Computed values

According to r2SCAN, the Ru-doped Σ9 (114)[1-10] symmetric tilt grain boundary in bcc Mo (substituting for Mo, 4.75 solute atoms per nm²) has a minimum Ru–Mo separation of 2.50 Å, a net Bader charge of the Ru solute atom of -1.02 e and an expansion normal to the boundary relative to the clean boundary of -0.14 Å.